formula	system	method	remark	A_iso(¹⁷⁷Hf) [MHz]	¹⁷⁷Hf anisotropic hyperfine parameter b (A∥ = a + 2b) [MHz]
monoclinic hafnium dioxide	P(O), charge +2, spin 1/2, on the O site with 3 Hf at a mean 2.08 Å, about C1 symmetry, nucleus: Hf with 6 O at 2.03 to 2.27 Å and 1 P at 2.82 Å, 2.82 Å from the atom with the most spin	r²SCAN on HSE06 geometries	this charge is never the stable one; the isotropic part lacks core polarization	52.6	8.20